DFT results

| Compound | Symmetry | System | Functional | Remark | top zone-centre optical mode [cm-1] |
|---|---|---|---|---|---|
| vanadium diphosphide | C2/m, no. 12 | +1.6% [001] uniaxial strain | DFT (PBEsol) | without LO-TO splitting | 454 |